First-principles data

Compound  Symmetry  Theory  Volume per atom [A^3/atom]
InBPSb  P3m1, trigonal  DFT-PBEsol  21
RhGeTe  Pbca  PET-OMat-S (machine-learned potential)  20